First-principles data

formula; space group; method; E_form [eV/atom]
Hg7 Ru1 Te16 Tl16; P1; r²SCAN+rVV10; -0.2
As1 Cl4 Cs10 S8 Ta1; Imm2; HSEsol; -1.5